Calculated properties

Compound, Symmetry, System, Method, Remark, Result
"hydroxylated rutile SnO2(110), with 4.7 terminal OH and 4.7 bridging OH per nm²", -, "reaction OH* + NH3 → NH2* + H2O (surface group's replacement), 1.29 nm² cell", transition-state theory on rev-vdW-DF2//r2SCAN+rVV10, not checked against measurements; sensitive to the slab's thickness, "log10[k(300 °C)/s⁻¹], starting from the adsorbed state -6.6; log10[k(400 °C)/s⁻¹], starting from the adsorbed state -3.8"
monoclinic HfO2, No. 14, "tungsten–aluminum defect pair (W_Hf–Al_Hf), charge 0, spin 1/2, about C1 symmetry, nucleus: W with 7 O at 1.93 to 2.20 Å, part of the defect and with the most spin", HSE06, "transition-metal guests' couplings missed their lab check; much of the isotropic part may be the PAW potential's error; the PAW potential made test molecules' isotropic parts too large; the orbital term is left out, and may be large; the isotropic part lacks core polarization; in a test radical the isotropic part was over 25% off the all-electron value", ¹⁸³W Fermi contact coupling a_iso -177 MHz
"fluorinated wurtzite ZnO(10-10), with 11.9 F per nm²", -, "F atom (in FXe; bonded to Xe) of reacted XeF2 (split into FXe (on O) and F (on Zn)), coverage 0.75 per nm²", r2SCAN ΔSCF on r2SCAN+rVV10 geometries, "its lab check passed, but had no case like this; the surface is metastable, as it has a lower form; other products may be lower; less sure, as electrons probably drifted into a level that the hole pulls down", "F 1s BE (vs. E_vac of the adsorbate-free surface, one-point calibration to experiment) 689.93 eV"
α-cristobalite SiO2(101) with 2.4 OSiMe3 and 2.4 OH per nm², -, "C atom (in a molecule with no bond to the surface; bonded to 2 H, N and C) of intact adsorbed (3-aminopropyl)triethoxysilane, coverage 0.61 per nm²", HSE06 ΔSCF on r2SCAN+rVV10 geometries, not checked against measurements; one of several forms of this termination, "core-level C 1s binding-energy shift (relative to C bonded to 2 H, N and C in gaseous APTES) -0.50 eV"
wurtzite GaN alloyed with Cr at 8.33% of the cation sites, -, "fully relaxed, single Ga44Cr4N48 SQS, single domain", r2SCAN+rVV10, "not checked against measurements; the gap is narrow, which makes responses unsure", "stress-form piezoelectric constant (e33) 0.85 C/m2; stress-form piezoelectric constant (e31) -0.41 C/m2; stress-form piezoelectric constant (e15) -0.24 C/m2; e31,f piezoelectric coefficient of a substrate-clamped film -0.65 C/m2"
reaction Hf(NH2)CpCl2* → HfCp(NH)Cl2* + H* on Hf/N-terminated HfN(100), -, -, rev-vdW-DF2, "the barrier may be too low, as DFT didn't follow the whole path", "N-H bond length in the transition state (breaking bond) 1.36 Å; imaginary frequency of the transition state (magnitude, rigid slab) 1385 cm-1; net Bader charge of the adsorbate at the transition state -1.09 e; ZPE difference between transition state and initial state -0.15 eV"
wurtzite AlN, P63mc, "B on Al's site next to interstitial N, charge +2, spin 1/2, about Cs symmetry, nucleus: Al with 4 N at 1.85 to 1.94 Å, 2.74 Å from the atom with the most spin, mean of 2 alike", r2SCAN on HSE06 geometries, the isotropic part lacks core polarization, ²⁷Al Fermi contact coupling A_iso 43.2 MHz; ²⁷Al dipolar hyperfine coupling b (A∥ = a_iso + 2b) 4.03 MHz
orthorhombic TiSi, No. 62, "platinum diffusing by the vacancy mechanism, replacing titanium, paired with a titanium vacancy, with b < c < a", r2SCAN, this method missed its lab check, activation energy for diffusion with a frozen-in vacancy concentration 2.73 eV
amorphous 1:4:1 indium-gallium-zinc oxide, -, "O atom (bonded to 2 Ga and 1 Zn; 2.79 Å from the defect) at interstitial H (charge +1; as a hydroxyl; nearest metals Ga at 2.4 Å, Zn at 2.5 Å, Ga at 3.1 Å, Ga at 3.2 Å and Ga at 3.3 Å)", HSE06 on r2SCAN geometries, such values missed their lab check; a learned potential made the glass; includes a lasting rearrangement of the glass, ¹⁷O C_Q -5.39 MHz
bare Mo(110), -, "C atom (bonded to H, 2 C and Hf, and to Mo of the surface) of intact adsorbed Hf(MeCp)2Me(OMe), coverage 0.65 per nm²", r2SCAN ΔSCF on r2SCAN+rVV10 geometries, "not checked against measurements; partly dissociated, with a bond stretched by over 18%; at best metastable, as a reacted form is lower", "core-level C 1s binding-energy shift (relative to C bonded to H, 2 C and Hf in gaseous Hf(MeCp)2Me(OMe), a mean over 4 such atoms, after adding the adsorbate-free surface's work function) -0.39 eV; initial-state part of the C 1s shift (relative to C bonded to H, 2 C and Hf in gaseous Hf(MeCp)2Me(OMe), a mean over 4 such atoms, after adding the adsorbate-free surface's work function) 1.97 eV; final-state (screening) part of the C 1s shift (relative to C bonded to H, 2 C and Hf in gaseous Hf(MeCp)2Me(OMe), a mean over 4 such atoms, after adding the adsorbate-free surface's work function) -2.36 eV"
clean Cu(111), -, "O atom (in C10H14CuO4; bonded to C, and to Cu of the surface; one of 2 alike) of the adsorbed product of the step Cu(acac)2 → Cu(acac)* + acac*, coverage = 1.14/nm2", r2SCAN+rVV10, the product may have lower forms, "O–C bond length 1.27 Å; adsorbate–substrate bond distance d(O–Cu) 2.03 Å; height along the surface normal, measured from the adsorbate-free slab's topmost heavy atom 2.0 Å"
"the aqueous conversion of [NiCl(H2O)5]²⁺ (octahedral, doublet) to [NiCl(H2O)5]²⁺ (octahedral, quartet)", -, -, ωB97M-V/SMD//B3LYP-D4 with no outer waters, not checked against measurements; spin-contaminated, standard Gibbs energy difference (products − reactants) at 25 °C 11.3 kJ/mol
"thermal ALD of Ru on Ru(10-11) from Ru(acac)3, then O3", -, "doses: 10 Pa for 2 s then 100 Pa for 10 s, with 5 s purges, acac: acetylacetonate", a mean-field microkinetic model on r2SCAN+rVV10//rev-vdW-DF2 (worse than guessing on published processes), "this model missed its lab check; the precursor already loosens a ligand as it lands; the model has no sink for the precursor's carbon, so any that stays limits growth; saturation is unsure, as dense layers rebuild the surface; no growth of Ru, with solid RuO2 favoured; that may be false, as this functional puts deposition too far uphill", net Ru gain per ALD cycle at a substrate temperature of 100 °C 0.00 atoms/nm²
θ-Al2O3, No. 12, "hydrogen–vacancy defect pair (H_i–V_O), charge 0, spin 1/2, on the O site with 3 Al at a mean 1.79 Å, about Cs symmetry, nucleus: O with 4 Al at 1.80 to 2.01 Å, 3.43 Å from the atom with the most spin, mean of 2 alike", HSE06, this charge is never the stable one, isotropic hyperfine interaction with the oxygen-17 nucleus -12.7 MHz; electron–nuclear dipolar coupling constant T for ¹⁷O (A∥ = A_iso + 2T) -2.02 MHz; CQ(¹⁷O) -1.15 MHz; ηQ 0.33; spin density integrated over the atom's Voronoi cell 0.013 electrons; s-orbital spin population in the atom's PAW sphere 0.001 electrons
bare (110) face of InAs, -, "surface In atom (bonded to 3 As, and to N of the adsorbate; 0.3 Å below the adsorbate-free surface's top heavy atom; one of 2 alike) beside the adsorbed product of the step N2H4 → NHNH2* + H* (N2H4 dissociates at a bond to H), coverage = 0.64/nm2", r2SCAN ΔSCF on r2SCAN+rVV10 geometries, "its lab check passed, but had no case like this; the product may have lower forms", In 3d5/2 binding energy shift relative to the substrate peak -0.05 eV; In 3d5/2 initial-state shift vs. the substrate line -0.30 eV; ΔBE_final(In 3d5/2) vs. substrate peak 0.25 eV
dication [Sn(C3H4N2)2(H2O)2]²⁺ in water, -, "distorted seesaw, singlet, ligand bound by 2 ring N, protonated at ring N ×2; ligand, in any protonation state: imidazole", B3LYP-D4/C-PCM with no outer waters, -, O–H bond length for the most positively charged H 0.972 Å; zero-point energy 513.5 kJ/mol; tin coordination number (CN) 4
Ir(111) slab with a p(2×2) array of O adatoms in threefold fcc positions (¼ monolayer), -, "Cl atom (bonded to Ir of the surface) of reacted SOCl2 (split into ClOS (on Ir and O) and Cl (on Ir)), coverage = 0.98/nm2", PBEsol ΔSCF on r2SCAN+rVV10 geometries, other products may be lower, Cl 2p3/2 core-level binding energy relative to EF (calibrated against one experimental peak) 197.69 eV
a free-standing (100) film of 6 cation layers cut from monoclinic (P21/c) Hf0.5Zr0.5O2, -, "Hf and Zr in alternate planes, with 1 × (O replaced by 2 F) on each face per 27 Å² cell", r2SCAN+rVV10, not checked against measurements; the k-mesh can miss a band edge, VBM depth below the mean vacuum level of the two faces 9.06 eV; electron affinity χ (two-surface average) 4.64 eV
RuF5 adsorbed on Al-terminated RuAl(100) precovered with 22.3 Ru per nm², -, 1.07 nm² cell, rev-vdW-DF2, the layer rearranges into a lower form than its reference; an adsorbed state may be short-lived; it may split as it lands; the layer has a lower arrangement that the search missed; the layer is metastable, q_Bader(ads) -1.45 e; adsorption-induced work function change 1.28 eV; wavenumber of the stiffest harmonic adsorbate mode 606 cm-1
rhombohedral LaAlO3, No. 167, "aluminum vacancy (V_Al), total spin moment of 0 μB in the -1 charge state and 1 μB in the -2 charge state", r2SCAN, one charge is never the lowest (negative U); the spin is unsure; this method missed its lab check, (-1/-2) charge transition level above the VBM 0.10 eV; (-1/-2) charge transition level below the CBM 4.29 eV
a single Sn adatom on monolayer MoTe2, -, -, transition-state theory on rev-vdW-DF2, "the same calculation in r2SCAN+rVV10 missed its lab check on barriers; relaxed in another spin state, of nearly the same energy; assumes that the spin changes freely along the path; functionals disagree on its spin; the prefactor is assumed, and may be tenfold off", per-path rate constant for hopping in the lowest-barrier direction at 25 °C 1.2e+11 s⁻¹; per-path rate constant for hopping in the lowest-barrier direction at 100 °C 3.4e+11 s⁻¹
thermal CpCo(CO)2 + O2 + NH3 three-pulse ALD cycle depositing Co on Co(0001), -, "doses: 10 Pa for 2 s then 100 Pa for 10 s then 100 Pa for 10 s, with 5 s purges", a mean-field microkinetic model on optB88-vdW//rev-vdW-DF2 (worse than guessing on published processes), "this model missed its lab check; the model has no sink for the precursor's carbon, so any that stays limits growth; no growth of Co, with solid Co3O4 favoured; that may be false, as this functional puts deposition too far uphill", net Co gain per ALD cycle at a substrate temperature of 100 °C 0.00 atoms/nm²; net Co gain per ALD cycle at a substrate temperature of 200 °C 0.00 atoms/nm²
β-Ga2O3, No. 12, "nitrogen–lithium defect pair (N_O–Li_Ga), charge 0, spin 1/2, on the O site with 3 Ga at a mean 1.91 Å and the Ga site with 6 O at a mean 2.00 Å, about C1 symmetry, nucleus: O with 3 Ga at 1.83 to 1.94 Å, 2.83 Å from the atom with the most spin", HSE06, -, p contribution to the site's PAW-sphere spin magnetisation 0.014 electrons
SnF4(001), -, "ligand transfer F* + AlCl(CH3)2 → Cl* + AlF(CH3)2, which hands Cl to a top Sn atom (originally bonded to 6 F), surface unit cell of 1.65 nm²", transition-state theory on rev-vdW-DF2//r2SCAN+rVV10, r2SCAN+rVV10 missed its lab check on barriers; a higher saddle may lie on the way; the products lie above the transition state, log10 of the kinetic constant in s⁻¹ for the adsorbed molecule passing over the barrier at 150 °C 8.4; log10 of the kinetic constant in s⁻¹ for the adsorbed molecule passing over the barrier at 250 °C 9.2; log10 of the kinetic constant in s⁻¹ for the adsorbed molecule passing over the barrier at 350 °C 9.7